Simulation summary

crystal  space group  case  functional  remark  result
Sc3PtRh2Ga3  P-62m  -  PET-OMAD-S (machine-learned potential)  -  formation enthalpy -0.93 eV/atom
CsSrCO3F  P-6m2  -  DFT-r2SCAN  -  unit-cell edge length a 5.364 Å; lattice parameter c 4.944 Å; theoretical density 4.038 g/cc; ⟨dNN⟩ 1.880 Å
SrMgNI  P-6m2  -  DFT-PBEsol  without LO-TO splitting  maximum zone-center phonon frequency (no LO-TO splitting) 466 cm⁻¹
SrCuTeF  P4/nmm  uniaxially strained by -2.4% along [100]  DFT-PBEsol  -  static k value 13.1
V6PtAl  Pm-3  -  DFT-r2SCAN  -  formation enthalpy -0.36 eV/atom
GeBiTe3  R-3  with the lattice vectors of GeSbTe3  rVV10  -  ⟨dNN⟩ 2.722 Å; average nearest-neighbor distance at the 6-coordinate Bi site 3.208 Å
CaMgSbCl  R-3m  -  HSE06+D3  -  theoretical density 3.425 g/cc; ⟨dNN⟩ 2.835 Å; unit-cell edge length a 4.608 Å; lattice parameter c 35.05 Å; average nearest-neighbor distance at the 7-coordinate Sb site 3.028 Å
SnCdS2  P-3m1  -  DFT-HSE06  doubtful: it includes the strain energy of another functional's geometry  formation enthalpy -0.40 eV/atom
WMoIrCu  Pmmm  -  SevenNet-l3i5 (machine-learned potential)  -  Voigt–Reuss–Hill shear modulus 72.16 GPa; Young's modulus (Voigt–Reuss–Hill average) 199.9 GPa; polycrystalline Poisson's ratio ν (Hill average) 0.385; speed of sound (longitudinal, polycrystalline) 5.067 km s⁻¹; transverse wave speed cT in a polycrystalline solid 2.190 km s⁻¹; elastic Debye temperature θD 300.1 K
BaCaIrAgN  Imma  -  DFT-r2SCAN  -  average distance between Ca and its 2 nearest neighbours 2.610 Å
Zr2CoNi  P21/m  -  DFT-r2SCAN  -  unit-cell edge length a 5.226 Å; unit-cell parameter b 4.033 Å; lattice parameter c 6.489 Å; theoretical density 7.665 g/cc; ⟨dNN⟩ 2.626 Å; lattice angle β of the conventional cell 108.1 deg
Ag2TeCl6  R-3  -  HSE06+D3(BJ)  -  calculated Eg 3.49 eV